{"compound": "V_S–N complex near the a-HfO2/1L-WS2 interface", "system": "1.5 Å into the monolayer WS2 from interface 1", "method": "HSE06+D3(BJ)", "remark": "one site in one model; this method missed its lab check", "(+1/0) charge transition level above the VBM of monolayer WS2 [eV]": 0.04, "(0/-1) charge transition level above the VBM of monolayer WS2 [eV]": 0.61}